First-principles data

rutile SnO₂(110) with 4.7 nm⁻² terminal OH and 4.7 nm⁻² bridging OH, reaction Mo(CO)6 → Mo(CO)5* + CO, lateral cell area 1.29 nm², under 10 Pa of gas; transition-state theory on optB88-vdW//r2SCAN+rVV10 (remark: r2SCAN+rVV10 missed its lab check on sticking probabilities; sensitive to the slab's thickness); Arrhenius activation energy referenced to the adsorbed state at 250 °C 1.14 eV; log10 of the forward rate constant from the adsorbed state (s⁻¹) at 250 °C 2.1; log10 of the backward rate constant (s⁻¹) at 250 °C 9.6; log10 of the reaction probability at 250 °C -10.7
amorphous HfO2 with 6.7 OH per nm², reaction [C4H9S]* + HfCp(OMe)3 → OMe* + [C4H9S]Hf(C5H5)(OMe)2 (HfCp(OMe)3 = (cyclopentadienyl)trimethoxohafnium) at a full inhibitor layer of butanethiol (bound by BuSH + OH* → C4H9S* + H2O; 3.3 per nm²), 1.19 nm² cell, gas at 10 Pa; transition-state theory on optB88-vdW//r2SCAN+rVV10 (remark: not checked against measurements; from a constrained structure, not a true saddle; one patch of a glass that a learned potential made; with estimated vibrations); Arrhenius activation energy referenced to the adsorbed state at 250 °C 0.35 eV; log10 of the forward rate constant from the adsorbed state (s⁻¹) at 250 °C 3.9; log10 of the reaction probability at 250 °C -6.3
OH-terminated amorphous SiO₂ (4.1 OH nm⁻²), reaction O-H* + MoO2Cl2 → O-MoO2Cl* + HCl at a full inhibitor layer of benzoic acid (bound by PhCOOH + OH* → C7H5O2* + H2O; 3.4 per nm²), less one molecule per cell,, lateral cell area 1.45 nm², under 10 Pa of gas; transition-state theory on optB88-vdW//r2SCAN+rVV10 (remark: not checked against measurements; one patch of a glass that a learned potential made; the slab has a lower form; with estimated vibrations); Arrhenius activation energy referenced to the adsorbed state at 400 °C 1.11 eV
clean tungsten (110) surface, reaction MoCl5 → MoCl4* + Cl* at a full inhibitor layer of pinacolborane (bound by HBpin → BC6H12O2* + ½ H2; 2.7 per nm²), less one molecule per cell,, A = 1.48 nm² per cell; optB88-vdW//r2SCAN+rVV10 (remark: not checked against measurements; other bonds change too); final-state energy with products adsorbed, relative to reactants at infinite separation -7.06 eV
clean copper (111) surface, tricarbonyl(1,3-cyclohexadiene)ruthenium adsorbed on a full inhibitor layer of pyridine (bound by pyridine → C5H4N* + ½ H2; 4.7 per nm²), A = 1.48 nm² per cell; rev-vdW-DF2//r2SCAN+rVV10 (remark: not checked against measurements); adsorption energy of the intact molecule, negative when bound -0.37 eV
bare Ru(0001), tricarbonyl(trimethylenemethane)ruthenium adsorbed on a full inhibitor layer of 1-hexene (bound by BuCHCH2 → C6H11* + ½ H2; 4.4 per nm²), less one molecule per cell,, 1.57 nm² cell; transition-state theory on r2SCAN+rVV10 (remark: not checked against measurements; it binds more strongly between the inhibitors; rates may be too high at low temperature; with estimated vibrations); Arrhenius E_a for molecular desorption at 250 °C 0.87 eV; base-10 logarithm of the Arrhenius A factor for non-dissociative desorption in s⁻¹ at 250 °C 17.6; log10 of the rate constant for non-dissociative desorption in s⁻¹ at 150 °C 7.1; log10 of the rate constant for non-dissociative desorption in s⁻¹ at 250 °C 9.2; log10 of the rate constant for non-dissociative desorption in s⁻¹ at 350 °C 10.5
pristine TiN(100), reaction Y(MeCp)3 → C18H20Y* + H* (by C-H scission, on the surface's metal atoms; Y(MeCp)3 = tris(methylcyclopentadienyl)yttrium) at a full inhibitor layer of aniline (bound by aniline → C6H6N* + ½ H2; 4.5 per nm²), less one molecule per cell,, A = 1.78 nm² per cell; rev-vdW-DF2//r2SCAN+rVV10 (remark: not checked against measurements; other bonds change too); final-state energy with products adsorbed, relative to reactants at infinite separation 1.10 eV
OH-terminated amorphous Al₂O₃ (7.2 OH nm⁻²), reaction O-H* + MoCl5 → O-MoCl4* + HCl at a full inhibitor layer of benzoic acid (bound by PhCOOH + OH* → C7H5O2* + H2O; 4.5 per nm²), less one molecule per cell,, A = 1.11 nm² per cell; optB88-vdW//r2SCAN+rVV10 (remark: not checked against measurements; an unconfirmed saddle; one patch of a glass that a learned potential made; other bonds change too; the slab has a lower form); apparent barrier (transition state vs. separated reactants) -0.23 eV; activation barrier relative to the adsorbed state 0.74 eV; change in transition-state energy on inhibition, inhibited minus uninhibited, most favourable site on each surface 1.00 eV
amorphous MoO3 with 4.1 OH per nm² (a model of molybdenum's native oxide), carrying the product of Ru(chd)(CO)3 → Ru(chd)(CO)2* + CO, reaction Ru(chd)(CO)2* + H2 → Ru(chd)(CO)(H2)* + CO, A = 1.46 nm² per cell; optB88-vdW//r2SCAN+rVV10 (remark: not checked against measurements; an approximate top, which may be no true saddle; one patch of a glass that a learned potential made; the precursor's own reaction is doubtful); activation barrier relative to the adsorbed state 1.39 eV; apparent barrier (transition state vs. separated reactants) 1.30 eV